Computed values

At the DFT-r2SCAN level, the Ar–vacancy complex in hexagonal Ti (space group P6₃/mmc) (remark: not checked against measurements) shows a log10 of the vacancy concentration per host atom required to trap 50% of the Ar at 100 °C of -36.5, a log10 of the vacancy concentration per host atom required to trap 50% of the Ar at 400 °C of -21.1 and a log10 of the vacancy concentration per host atom required to trap 50% of the Ar at 800 °C of -13.9.
According to HSE06-D3(BJ)//r²SCAN+rVV10, the ligand transfer F* + B(CH3)3 → CH3* + BF(CH3)2, which hands CH3 to a top Zr atom (originally bonded to 6 F) on beta-ZrF₄ (100) (1.54 nm² slab cell) (remark: r2SCAN+rVV10 missed its lab check on barriers; a lower path may exist) has an activation energy from the adsorbed state of 0.52 eV, a saddle-point energy relative to the separated reactants of 0.21 eV, an energy barrier of the back reaction from the adsorbed products of 0.23 eV and an effective barrier including desorption, defined as the largest rise from any state to a later state of 1.02 eV.
According to DFT-r2SCAN, an O atom (bonded to 1 In and 3 Zn; 3.26 Å from the defect) at an O vacancy with one H 2.3 Å away (charge -1; as H on metal; the missing O was bonded to 1 In and 2 Zn; the metals nearest to the vacant site are Zn at 1.5 Å, Zn at 1.6 Å, In at 1.8 Å, In at 3.0 Å and In at 3.7 Å) in a-In-Zn-O (cation ratio In:Zn = 5:1) (remark: such values missed their lab check; a learned potential made the glass; it may ionize in a larger cell; metals trap two of the electrons, and in HSE06 such forms are almost never as stable as charge +1) has a ¹⁷O quadrupolar coupling constant C_Q of 3.17 MHz and an EFG asymmetry parameter η of 0.25.
According to DFT-HSE06, Ru incorporated on the Zr sublattice in monoclinic ZrO₂ (space group P2₁/c) (charge +2, spin 1, about C1 symmetry, nucleus: O with 1 Ru at 2.11 Å, 3 Zr at 2.22 to 2.32 Å and 2 O at 2.38 to 2.40 Å, 2.11 Å from the atom with the most spin) (remark: the ground state is unsure) has a ¹⁷O isotropic hyperfine coupling constant of 2.55 MHz, an anisotropic part b of the ¹⁷O hyperfine interaction (A∥ = a_iso + 2b) of 5.40 MHz, an eQV_zz/h at the ¹⁷O nucleus of -7.17 MHz, an EFG asymmetry parameter η of 0.10, an integrated spin magnetization in the atom's Voronoi volume of -0.041 electrons and a s-projected spin magnetization within the atom's PAW sphere of -0.001 electrons.
According to r²SCAN+rVV10, tetragonal SrTiO₃(001) in a reconstructed, hydroxylated SrO-terminated form with OH shared between two Sr and lattice OH, after F substitution of 6.6 OH nm⁻² (1.21 nm² slab cell) has an avg. Bader partial charge prior to modification, surface Sr binding 2 added F of 1.63 e, a mean Bader charge of surface Sr bonded to 2 added F, after modification of 1.66 e, a mean d(Sr–O) of intact back bonds, pre-modification, surface Sr receiving 2 added F of 2.634 Å and a mean Sr–O back-bond length after modification, intact back bonds of surface Sr bonded to 2 added F of 2.654 Å.
According to PBEsol with a finer k-mesh on r²SCAN+rVV10 geometries, a shorted capacitor of wurtzite Al0.67Sc0.33N (0001) on Pt(111) and under Ti(0001) (8 cation planes thick, ordered alloy with zigzag chains of the rarer cation, fcc Pt and hcp Ti strained to fit the film, single domain, polarized away from the top interface) (remark: the same calculation in HSE06 missed its lab check; an electrode reconstructed; an interface reacted) has an electron barrier height for polarization directed away from the interface of 0.87 eV, an EC − EF at the interface that the polarisation points towards of 1.95 eV, a hole barrier Φh at the interface with negative bound polarization charge of 2.14 eV and a hole Schottky barrier height with polarization pointing toward the interface of 1.05 eV.
At the B2GP-PLYP-D3(BJ)//ωB97X-D3(BJ) level, the gas-phase dissociative ionization e⁻ + Ti(GeH3)(NMe2)3 → Ti(NMe2)3⁺ + GeH3 + 2 e⁻ (remark: not checked against measurements) shows a thermodynamic threshold (T = 0 K) of 8.14 eV.
According to DD-r²SCAN, N on O's site next to Zn on Ga's site in InGaZnO4 (space group P2/m) (with its cations ordered, on the O site with 1 Ga + 3 In neighbours at a mean 2.15 Å, net spin 1 μB at charge +3 and 2 μB at charge +2, in a metastable form at charge +2) (remark: it has rearranged away from the named sites; an unsure charge correction) has an E(+3/+2) - E_VBM of 3.41 eV and an E_CBM - E(+3/+2) of 0.67 eV.
At the transition-state theory with Eckart tunneling on r²SCAN-D4//ωB97X-D3(BJ) level, the gas-phase formation of Ta(OH)₃I₂ and HI from Ta(OH)₂I₃ and H₂O by protonolysis (remark: the same calculation in ωB97M-V missed its lab check on rates; overstated, as the saddle lies below the reactants) shows a log10 k at 100 °C (high-pressure limit, k in cm³ molecule⁻¹ s⁻¹) of -12.4, a log10 k at 200 °C (high-pressure limit, k in cm³ molecule⁻¹ s⁻¹) of -12.8, a log10 k at 300 °C (high-pressure limit, k in cm³ molecule⁻¹ s⁻¹) of -13.0 and a log10 k at 400 °C (high-pressure limit, k in cm³ molecule⁻¹ s⁻¹) of -13.1.
At the LAK on r²SCAN geometries level, an O atom (bonded to 3 Ga; 3.24 Å from the defect) at an O vacancy (charge +2; the missing O was bonded to 3 Ga; nearest metals Ga at 1.6 Å, Ga at 2.4 Å, Ga at 3.1 Å, In at 3.3 Å and Ga at 3.6 Å) in a-In-Ga-O (cation ratio In:Ga = 1:5) (remark: such values missed their lab check; a learned potential made the glass; includes a lasting rearrangement of the glass) shows a ¹⁷O quadrupolar coupling constant C_Q of 5.97 MHz.
According to G0W0@ωB97X-D3(BJ)//ωB97X-D3(BJ), gaseous GeH2(iBu) (name: dihydrido(isobutyl)germanium) (remark: not checked against measurements) has a vertical ionization energy from occupied level 7 (counted from the HOMO, degenerate levels as one) of 12.3 eV, a vertical ionization energy from occupied level 8 (counted from the HOMO, degenerate levels as one) of 12.7 eV, a vertical ionization energy from occupied level 9 (counted from the HOMO, degenerate levels as one) of 13.7 eV, a vertical ionization energy from occupied level 10 (counted from the HOMO, degenerate levels as one) of 14.6 eV, a vertical ionization energy from occupied level 11 (counted from the HOMO, degenerate levels as one) of 15.2 eV and a vertical ionization energy from occupied level 12 (counted from the HOMO, degenerate levels as one) of 15.9 eV.
According to harmonic transition-state theory on RPBE//rev-vdW-DF2, the reaction NiCp(NO)* + O* → Ni(NO)* + cyclo[CH(O)CHCHCHCH]* on Ni(111) (remark: the barrier may be too low, as DFT didn't follow the whole path; only an estimate, as no saddle converged) has a lg(kf/s⁻¹) at 200 °C, site-normalised, unit coverages of -16.1, a lg(kf/s⁻¹) at 300 °C, site-normalised, unit coverages of -11.0 and a lg(kf/s⁻¹) at 400 °C, site-normalised, unit coverages of -7.4.
According to RPBE, the complex formed by a N interstitial and a Mo monovacancy in monoclinic Al₈Mo₃ (space group C2/m) (Mo vacancy at Wyckoff 2a, monoclinic cell with β = 101°) (remark: not checked against measurements) has a relative formation energy of N (most stable site = 0) under extreme Al-rich conditions, at which a native defect forms at no energy cost of 0.11 eV, a relative formation energy of N (most stable site = 0) under extreme Mo-rich conditions, at which a native defect forms at no energy cost of 2.24 eV and a defect formation energy relative to the lowest-energy N site, with chemical potentials halfway between their extremes of 1.06 eV.
According to DFT-HSE06, P on N's site next to interstitial F in wurtzite GaN (space group P63mc) (net spin 0 μB at charge +3 and 1 μB at charge +2, in a metastable form at charge +3) (remark: it has rearranged away from the named sites; one charge is never the lowest (negative U); such energies were too low in their lab check) has a vertical luminescence energy for conduction-band electron capture, initial defect charge +3 of 2.31 eV and a vertical valence-band-to-defect transition energy, initial charge +3 of 0.90 eV.
According to ωB97M-V//ωB97X-D3(BJ), the gas-phase protolysis Ru(Me-amd)2(CO)2 + HCOOH → Ru(Me-amd)(HCOO)(CO)2 + HMe-amd (HMe-amd: N,N'-dimethylacetamidine, Me-amd: N,N'-dimethylacetamidinate) (remark: this method missed its lab check on activation energies) has an enthalpic barrier at 298 K from infinitely separated reactants along the singlet reaction path of 7.6 kJ mol⁻¹.
At the r²SCAN on r²SCAN+rVV10 geometries level, a C atom (in C4H10AlO; bonded to 3 H and Al) of the adsorbed product of the step O-H* + AlMe2(OiPr) → O-AlMe(OiPr)* + CH4 on OH-terminated amorphous Ta₂O₅ (4.7 OH nm⁻²) (coverage 0.79 × 10¹⁴ cm⁻²) (remark: one small patch, and a learned potential made the glass; the surface is metastable, as it has a lower form; the product may have lower forms) shows an initial-state Bader charge of C (no core hole) of -0.72 e, a final-state partial charge on C from Bader analysis, including the charge of the core hole of -1.37 e and an adsorbate Bader electron gain in the core-hole state (overstates charge transfer) of 0.10.
At the LC-ωPBE-D3(BJ)/SMD//B3LYP-D4 with no outer waters level, the aqueous conversion of [Bi(NO3)2(H2O)4]⁺ (distorted dodecahedral, singlet, ligand bound by 4 O) to [Bi(NO3)2(H2O)6]⁺ (dodecahedral, singlet, ligand bound by 2 O) (balanced by liquid water; ligand, in any protonation state: nitrate) (remark: not checked against measurements) shows a standard Gibbs free energy change at 25 °C of 18.6 kJ mol⁻¹.
According to DFT-r2SCAN, TaN (space group P-62m) (ε-phase structure, in tension along [10-10], other stresses relaxed) has a d(Ta–N) of the most stretched bond at tensile strain ε = 0% of 2.041 Å, a d(Ta–N) of the most stretched bond at tensile strain ε = 1% of 2.049 Å, a d(Ta–N) of the most stretched bond at tensile strain ε = 2.5% of 2.061 Å, a d(Ta–N) of the most stretched bond at tensile strain ε = 5% of 2.081 Å, a d(Ta–N) of the most stretched bond at tensile strain ε = 7.5% of 2.102 Å and a d(Ta–N) of the most stretched bond at tensile strain ε = 10% of 2.124 Å.
According to r²SCAN+rVV10, C54-TiSi₂(001), restructured from the clean surface, after adsorbing 3.8 F per nm² (1.57 nm² slab cell) (remark: a rebuilt layer, which a real surface needn't reach) has a work function Φ of 5.51 eV and a change in work function from the unmodified surface of 1.00 eV.
According to rev-vdW-DF2, subsurface interstitial O under the Si-terminated MnP-type RhSi(011) surface (b shortest, c longest (b < a < c), O layer of 10.1 nm⁻², 8 per cell, least tightly bound atom in the most stable site at depth ≤ 2.15 Å, with the others still on the surface) (remark: this method missed its lab check on pure metals; the layer reconstructs the surface, and other reconstructions may be lower; a whole plane shifted sideways, so it may depend on the slab's size; metastable, as a structure with a displaced host atom lies lower; reference state: metastable, as a structure with a displaced host atom lies over 1 eV lower) has an energy difference ΔE with respect to O at the surface adsorption site of 0.54 eV.
At the PBEsol ΔSCF on r²SCAN geometries level, C on O's site next to Nb on Hf's site in monoclinic HfO2 (space group P21/c) (charge -1, on the O site with 4 Hf at 2.14 to 2.25 Å, atom: Hf with 6 O at 2.05 to 2.27 Å and 1 C at 2.20 Å, 2.2 Å from the defect) (remark: such values missed their lab check, which had only other elements; the frozen core may make Hf's shifts 10 to 20% too large) shows a Hf 4f core-level shift (CLS) referenced to the ideal bulk crystal of -0.80 eV.
According to RPBE//r²SCAN+rVV10, the etch reaction YF3(s) + 2 CO(g) → YF3(CO)2(g) of YF₃ (bulk) (space group Pnma) (remark: only r2SCAN+rVV10 has a lab check's verdict) has an overall reaction energy per removed atom of 1.91 eV.
At the PBEsol at r²SCAN's lattice level, S on C's site in 4H-SiC (space group P63mc) (4H polytype, charge +2, C3v symmetry, atom: the defect's S, with 4 Si as neighbours) shows a highest single-atom vibrational wavenumber with all other atoms frozen of 401 cm⁻¹.
According to DFT-r2SCAN, a Cu interstitial in cubic CaF₂ (space group Fm3̄m) (at the energy minimum of the migration path) (remark: a rival form or path lies close; not checked against measurements) has an Ω_rel for q = +2 with EF at the valence-band maximum of 19.3 Å^3 and a relaxation volume in charge state +2 with the Fermi level at the conduction band minimum of 40.8 Å^3.
At the DFT-r2SCAN level, an O atom (bonded to 2 In and 1 Zn; 2.84 Å from the defect) at interstitial H (charge -1; as a hydroxyl; nearest metals Zn at 2.5 Å, Ga at 2.7 Å, In at 2.7 Å, Zn at 2.7 Å and In at 2.9 Å) in amorphous In-Ga-Zn-O (In:Ga:Zn = 3:1:1) (remark: not checked against measurements; a learned potential made the glass; it may ionize in a larger cell; metals trap two of the electrons, and in HSE06 such forms are almost never as stable as charge +1; without the cell's charged background, about 0.2 eV higher per unit of positive charge; with the core hole its sign may differ) shows an initial-state O 1s core-level binding energy shift relative to the O average in the defect-free film of -0.93 eV and an initial-state O 1s core-level binding energy shift relative to the same atom in the defect-free structure of -0.16 eV.
According to r²SCAN+rVV10, a C atom (in C11H24N3Zr; bonded to H, 2 C and Zr; one of 5 alike) of reacted ZrCp(NMe2)3 (turned into C11H24N3Zr (with H from the slab, on O)) on OH-terminated amorphous Al₂O₃ (7.2 OH nm⁻²) (coverage 0.45 × 10¹⁴ cm⁻²) (remark: one small patch, and a learned potential made the glass; the surface is metastable, as it has a lower form; other products may be lower) has an interatomic distance between bonded C and H atoms of 1.08 Å, a d(C–C) of 1.41 Å, an interatomic distance between bonded C and Zr atoms of 2.53 Å and a height above the topmost non-hydrogen atom of the adsorbate-free surface of 3.1 Å.
According to ωB97M-V/C-PCM//B3LYP-D4, aqueous Si-Si bond oxidation by H₂O₂ with added NH₃ in the SiH₂(SiH₃)-SiH₃ cluster used to model silicon (alternative pathway (not the lowest found), stepwise oxidation, +3 explicit H2O, 1 M etchant preassociated) (remark: this method missed its lab check; rough, as a constrained structure stands in for a saddle) has a Gibbs free energy barrier at 25 °C (largest rise from the reactants or any preceding minimum) of 95.7 kJ mol⁻¹.
At the PBEsol on HSE06 geometries level, Sn on Si's site next to interstitial Co in diamond cubic Si (space group Fd-3m) (charge +1, spin 1, about C2v symmetry, nucleus: Si with 4 Si at 2.36 to 2.39 Å and 1 Co at 2.70 Å, 2.7 Å from the atom with the most spin) shows an integrated spin magnetization in the atom's Voronoi volume of 0.003 electrons.
According to PBEsol + Kubo-Greenwood, Si randomly substituted for Zr in cubic ZrN (space group Fm3̄m) (Zr-site fraction 12%, overall site fraction 5.8/100, no phonons, direction-averaged) has a residual (zero-temperature) resistivity of 67.4 micro-ohm cm and a residual resistivity per unit defect concentration of 12 μΩ cm per % of sites.
At the LAK on r²SCAN geometries level, an In atom (bonded to 5 O; 3.61 Å from the defect) at interstitial H (charge -1; as H on metal; nearest metals Ga at 1.7 Å, In at 1.8 Å, Ga at 2.7 Å, In at 3.1 Å and Ga at 3.3 Å) in a-In-Ga-O (cation ratio In:Ga = 1:1) (remark: such values missed their lab check, which had only other elements; a learned potential made the glass; usually not the lowest form at this charge; includes a lasting rearrangement of the glass) shows a ¹¹⁵In quadrupolar coupling constant C_Q of -235 MHz.
According to ωB97M-V//ωB97X-D3(BJ), the metathesis reaction Hf(CH₃O)₄(g) + SiH₃N(CH₃)₂(g) → Hf(N(CH₃)₂)(CH₃O)₃(g) + SiH₃OCH₃(g) (remark: not checked against measurements; the saddle lies below the separated products; part of the path wasn't followed, so the barrier may be higher) has a ΔH‡(298 K) from separated reactants on the singlet surface of 20.7 kJ mol⁻¹.
According to HSE06 on r²SCAN+rVV10 geometries, the polar Pca2₁ phase of HfO₂ with 3.12 cat.% Al and H on 1.56% of anion sites (zero external stress, random alloy modelled by one Hf₃₁AlO₆₃H SQS) (remark: not checked against measurements) has a calculated band-gap energy (counting any defect levels) of 5.88 eV.